Calculated properties

rubidium scandium oxide (RbScO2) [P6_3/mmc, No. 194], 6 GPa | PET-OMAD-S (machine-learned potential) | lowest optical phonon at the zone centre (negative if imaginary) 77.00 cm⁻¹
Sr2TlInCl2Br4 [Pm, No. 6] | r2SCAN0 | theoretical band gap 4.57 eV
CdZn4SeTe4 [R3m], +1.2% biaxial strain in the (10-10) plane | r2SCAN | lowest optical phonon at the zone centre (negative if imaginary) 26.87 cm⁻¹
Ag2ZnSnSTe3 [Cm, No. 8] | r2SCAN+SOC (remark: doubtful: it includes the strain energy of another functional's geometry) | formation energy -0.29 eV/atom